DFT results

Formula, Functional, DD-r²SCANH E_g(min. direct) − E_g(fundamental) [eV]
fresnoite (Ba2TiSi2O8), DD-r2SCANH with spin-orbit coupling, 0.08